First-principles data

Task: estimate the RPBE//r2SCAN+rVV10 result for the reaction N-H* + N-AlCl2* → (N)2AlCl* + HCl (later ligand exchange; following N-H* + AlCl3 → N-AlCl2* + HCl; the grafted Al is bonded to one N and two NH2 of the surface) on AlN(10-10) with Al-NH2 and N-H surface groups, one on each top Al and N atom (0.93 nm² surface cell) (remark: r2SCAN+rVV10 missed its lab check on barriers; may be largely strain; other bonds change too; the path ends above the lowest product, and the step's own rise may be far lower; the saddle may be that of another motion).
Answer: overall barrier (largest rise from any state to a later one, desorption included) 2.25 eV

Q: What does HSE06-D3(BJ)//r2SCAN+rVV10 give for the ligand transfer F* + AlCl(CH3)2 → Cl* + AlF(CH3)2, which hands Cl to a top In atom (originally bonded to 6 F; already with 1 Cl in place of as many F) on InF3(01-12) (1.17 nm² cell) (remark: r2SCAN+rVV10 missed its lab check on barriers; a barrierless path may exist; a higher saddle may lie on the way; a lower path may exist; a more strongly bound state lies off this path; other bonds change too; the barrier may be largely the molecule's release from another site)?
A: The overall barrier (largest rise from any state to a later one, desorption included) is 2.26 eV.

Task: estimate the BEEF-vdW on rescaled rev-vdW-DF2 geometries result for outward migration of oxygen at W(100) (1.2 O/nm², most stable site at 2.15–4.3 Å depth → most stable site at depth ≤ 2.15 Å) (remark: the same calculation in rev-vdW-DF2 missed its lab check).
Answer: overall barrier (without zero-point energy) 0.10 eV

Q: What does r2SCAN+rVV10 on rescaled rev-vdW-DF2 geometries give for near-surface diffusion of C deeper into Si/Ti-terminated TiSi(210) (axes b < c < a, 1.0 C atoms/nm², from its most stable site on the surface to that up to 2.15 Å deep) (remark: not checked against measurements)?
A: The overall barrier (without zero-point energy) is 0.56 eV.

Task: estimate the RPBE//r2SCAN+rVV10 result for the reaction O-H* + ZnCl2 → O-ZnCl* + HCl (first ligand exchange) on hydroxylated m-HfO2(-111) slab carrying 2.3 terminal OH and 2.3 bridging OH groups per square nanometre (1.31 nm² supercell) (remark: r2SCAN+rVV10 missed its lab check on barriers; the path ends above the lowest product, and the step's own rise may be far lower).
Answer: overall barrier (largest rise from any state to a later one, desorption included) 2.11 eV

Task: estimate the rev-vdW-DF2//r2SCAN+rVV10 result for the reaction O-H* + O-Hf(C5H5)(NMe2)2* → (O)2Hf(C5H5)(NMe2)* + HNMe2 (later ligand exchange; following O-H* + HfCp(NMe2)3 → O-Hf(C5H5)(NMe2)2* + HNMe2; the grafted Hf is bonded to two O and one OH of the surface) on monoclinic ZrO2(001) ALD starting surface with 7.5 bridging hydroxyls (OH) per nm² (1.07 nm² surface cell) (remark: r2SCAN+rVV10 missed its lab check on barriers; the path ends above the lowest product, and the step's own rise may be far lower).
Answer: overall barrier (largest rise from any state to a later one, desorption included) 0.79 eV

Task: estimate the ωB97M-V//r2SCAN+rVV10 result for the ligand transfer F* + HCOOH → HCOO* + HF, which hands HCOO to a top Hf atom (originally bonded to 6 F) on HfF4(100) surface (1.52 nm² surface cell) (remark: r2SCAN+rVV10 missed its lab check on barriers; the product has a lower form).
Answer: overall barrier (largest rise from any state to a later one, desorption included) 1.70 eV

Q: What does HSE06-D3(BJ)//r2SCAN+rVV10 give for the ligand transfer F* + TiCl4 → Cl* + TiFCl3, which hands Cl to a top Al atom (originally bonded to 5 F; already with 1 Cl in place of as many F) on α-AlF3(01-12) at the pentacoordinated surface site (1.92 nm² surface cell) (remark: r2SCAN+rVV10 missed its lab check on barriers; a higher saddle may lie on the way; no saddle was found; other bonds change too; the barrier may be largely the molecule's release from another site; the ligand ends on another atom)?
A: The overall barrier (largest rise from any state to a later one, desorption included) is 1.63 eV.

Task: estimate the HSE06-D3(BJ)//r2SCAN+rVV10 with a ωB97M-V cluster correction result for the etch step (*N)2(*NH)SiCl + HCl(g) + H2O(g) → (*N)(*NH)SiCl2 + *NH + H2O(g) (HCl breaking the Si-N back bond (to *N), with H2O as the proton's relay) on β-Si3N4(0001) with 6.0 NH2 and 6.0 NH per nm² (1.50 nm² cell) (remark: r2SCAN+rVV10 missed its lab check on barriers; a better way to the gas may need less; a higher saddle may lie on the way; a proton is already shared or passed in the adsorbed state).
Answer: overall barrier (largest rise from any state to a later one, desorption included) 3.68 eV

Task: estimate the BEEF-vdW on rescaled rev-vdW-DF2 geometries result for O in-diffusion at Si-terminated ZrSi2(021) (axes labelled so that c < a < b, coverage 1.6 nm⁻² O, lowest-energy site on the surface to lowest-energy site ≤ 2.58 Å below it) (remark: not checked against measurements; a lower route may have been missed).
Answer: overall barrier (without zero-point energy) 2.81 eV

Q: What does RPBE on rescaled rev-vdW-DF2 geometries give for outward migration of boron at the Ir(211) stepped surface (1.4 B/nm², most stable site at 2.15–4.3 Å depth → most stable site at depth ≤ 2.15 Å) (remark: not checked against measurements)?
A: The overall barrier (without zero-point energy) is 1.60 eV.

Q: What does ωB97M-V//r2SCAN+rVV10 give for the ligand transfer F* + TaCl5 → Cl* + TaFCl4, which hands Cl to a top Zn atom (originally bonded to 4 F and 1 O) on fluorine-passivated wurtzite ZnO(10-10) with 11.9 fluorine atoms per nm² (1.34 nm² surface cell) (remark: r2SCAN+rVV10 missed its lab check on barriers; a higher saddle may lie on the way; a lower path may exist; a more strongly bound state lies off this path; the surface is metastable, as it has a lower form)?
A: The overall barrier (largest rise from any state to a later one, desorption included) is 1.27 eV.

Task: estimate the BEEF-vdW on rescaled rev-vdW-DF2 geometries result for inward transport of carbon atoms at the (100)-oriented molybdenum surface (1.3 C/nm², most stable site at depth ≤ 2.15 Å → most stable site at 2.15–4.3 Å depth) (remark: the same calculation in rev-vdW-DF2 missed its lab check).
Answer: overall barrier (without zero-point energy) 1.98 eV

Q: What does HSE06-D3(BJ)//r2SCAN+rVV10 give for the reaction O-H* + O-Ta(NtBu)(NEt2)2* → (O)2Ta(NtBu)(NEt2)* + HNEt2 (later ligand exchange; following O-H* + Ta(NtBu)(NEt2)3 → O-Ta(NtBu)(NEt2)2* + HNEt2; the grafted Ta is bonded to one O and one OH of the surface) on hydroxylated hexagonal La2O3(0001) (10.0 OH nm⁻²) (1.20 nm² surface cell) (remark: r2SCAN+rVV10 missed its lab check on barriers; may be largely strain; other bonds change too; the path ends above the lowest product, and the step's own rise may be far lower)?
A: The overall barrier (largest rise from any state to a later one, desorption included) is 1.24 eV.

Q: What does r2SCAN+rVV10 on rescaled rev-vdW-DF2 geometries give for outward diffusion of H at the Si/Ti-terminated C54-TiSi2(131) surface (axes a < b < c, the most weakly bound atom of an adsorbed layer of 9.5 H atoms/nm² (7 per cell), with the others left on the surface, from its most stable site 2.15 to 4.3 Å deep to that up to 2.15 Å deep) (remark: not checked against measurements)?
A: The overall barrier (without zero-point energy) is 0.51 eV.

Task: estimate the RPBE//r2SCAN+rVV10 result for the ligand transfer F* + SOCl2 → Cl* + SOFCl, which hands Cl to a top Ga atom (originally bonded to 5 F) on (01-12) GaF3 at the fivefold site (2.01 nm² surface cell) (remark: r2SCAN+rVV10 missed its lab check on barriers; a more strongly bound state lies off this path; the barrier may be largely the molecule's release from another site; the ligand ends on another atom).
Answer: overall barrier (largest rise from any state to a later one, desorption included) 0.89 eV

Task: estimate the BEEF-vdW on rescaled rev-vdW-DF2 geometries result for N in-diffusion at Al-terminated Al3Ti(110) (1.4 N/nm², most stable site at depth ≤ 2.15 Å → most stable site at 2.15–5 Å depth) (remark: not checked against measurements).
Answer: overall barrier (without zero-point energy) 1.51 eV

Q: What does RPBE//r2SCAN+rVV10 give for the reaction O-H* + In(NMe2)3 → O-In(NMe2)2* + HNMe2 (first ligand exchange) on α-cristobalite SiO2(101) surface with 4.9 single silanol groups/nm² (1.63 nm² supercell) (remark: r2SCAN+rVV10 missed its lab check on barriers; no saddle was found; other bonds change too)?
A: The overall barrier (largest rise from any state to a later one, desorption included) is 0.14 eV.

Task: estimate the HSE06-D3(BJ)//r2SCAN+rVV10 with a ωB97M-V cluster correction result for the etch step (*Ge)GeF3 + F(g) → *Ge• + GeF4(g) (F• breaking the last Ge-Ge back bond; once the site has reacted with 2 F2) on Si0.5Ge0.5(100)-(2×1) with one F per dimer atom (1.22 nm² surface cell) (remark: r2SCAN+rVV10 missed its lab check on barriers; no saddle was found; one random arrangement of the alloy; other bonds change too; semilocal DFT tends to lower or remove radicals' barriers).
Answer: overall barrier (largest rise from any state to a later one, desorption included) 0.55 eV

Q: What does HSE06-D3(BJ)//r2SCAN+rVV10 give for the etch step (*Si)SiF3 + Br(g) → *Si• + SiBrF3(g) (Br• breaking the last Si-Si back bond; once the site has reacted with 2 F2) on Si(111) with every top Si atom bearing a single F (1.15 nm² surface cell) (remark: this method missed its lab check on barriers; an adsorbed atom starts beneath the surface; semilocal DFT tends to lower or remove radicals' barriers)?
A: The overall barrier (largest rise from any state to a later one, desorption included) is 0.51 eV.

Task: estimate the r2SCAN+rVV10 on rescaled rev-vdW-DF2 geometries result for near-surface diffusion of O deeper into Ni/Si-terminated NiSi(010) (axis convention b < a < c, the least-bound O of an adlayer with θ(O) = 10.4 nm⁻² (6 per cell), other O atoms remaining on the surface, hop from the preferred adsorption site to the preferred site 0–2.15 Å deep) (remark: not checked against measurements; a whole plane shifted sideways, so it may depend on the slab's size).
Answer: overall barrier (without zero-point energy) 2.61 eV

Task: estimate the BEEF-vdW on rescaled rev-vdW-DF2 geometries result for inward diffusion of N at the Cu(100) surface (the most weakly bound atom of an adsorbed layer of 5.1 N atoms/nm² (3 per cell), with the others left on the surface, from its most stable site on the surface to that up to 2.15 Å deep) (remark: not checked against measurements; metastable, as a structure with two adatoms bonded lies lower).
Answer: overall barrier (without zero-point energy) 1.31 eV

Task: estimate the rev-vdW-DF2//r2SCAN+rVV10 result for the ligand transfer Cl* + Sn(acac)2 → acac* + SnCl(acac), which hands acac to a top Cu atom (originally bonded to 3 Cl) on CuCl(110) (1.60 nm² cell) (remark: r2SCAN+rVV10 missed its lab check on barriers; a higher saddle may lie on the way; a lower path may exist; the product has a lower form; the saddle may be that of another motion; the whole slab distorted, so it may not be the real surface).
Answer: overall barrier (largest rise from any state to a later one, desorption included) 1.88 eV

Q: What does r2SCAN+rVV10 on rescaled rev-vdW-DF2 geometries give for inward diffusion of N at the Si-terminated NbSi2(10-12) surface (1.0 N atoms/nm², from its most stable site on the surface to that up to 2.15 Å deep) (remark: not checked against measurements)?
A: The overall barrier (without zero-point energy) is 2.00 eV.